Q: What does DFT-PBE give for monoclinic O2 W1 (No. 14)?
A: The crystal density is 11.73 g/cm3, the mean NN distance is 2.038 Å, the a-axis lattice constant is 4.846 Å, the b-axis length is 4.560 Å, the c lattice constant is 5.743 Å and the lattice angle β of the conventional cell is 105.5 °.
In experiments on it, the density is 10.8 g/cm³ (monoclinic, 298 K) and a = 4.86, c = 2.77 Å (distorted rutile, rutile-type subcell of distorted form, on the paper's own axes).

Q: What does DFT-PBEsol give for a (100)-oriented surface of monoclinic Mo1 Si4 W1 (No. 12) (11.8 Å thick film)?
A: The WF is 4.5 eV.

Q: What does PET-OMat-S (machine-learned potential) give for S incorporated on the As sublattice (S_As) in rhombohedral As1 Sb3 Se3 (No. 160) (1 in every 4 substituted)?
A: The substitution energy E_sub is 1.4 eV.

Task: estimate the DFT-PBE result for a (110)-oriented surface of tetragonal Pd5 Ti3 (No. 123) (9.3 Å thick film).
Answer: mean NN distance 2.613 Å, separation of the film's two opposite outermost atomic planes 6.930 Å and shortest interatomic distance d_min 2.579 Å

Q: What does PET-OMat-S (machine-learned potential) give for a neutral Si vacancy (site 2 of 2) in NbTi3Si4 (Pmmm) (under -1.2% of biaxial strain in the (001) plane (on the ordered crystal's own axes), 32-atom cell, from the pure elements)?
A: The formation energy E_f is 1.8 eV.

Q: What does DFT-PBEsol give for monoclinic In2 N5 Sc3 (No. 12)?
A: The a-axis lattice constant is 10.65 Å, the b-axis length is 3.222 Å and the c lattice constant is 7.834 Å.

Q: What does DFT-PBEsol give for a neutral Sb vacancy in BSb (F-43m) (32-atom cell, B-rich)?
A: The formation energy E_f is 6.2 eV.

Task: estimate the DFT-PBEsol result for orthorhombic Ge1 O8 Si3 (No. 65).
Answer: a-axis lattice constant 5.987 Å, b-axis length 6.033 Å, c lattice constant 5.474 Å, crystal density 4.785 g/cm3, mean NN distance 1.783 Å and mean nearest-neighbour (NN) distance of germanium for a coordination number of 6 1.872 Å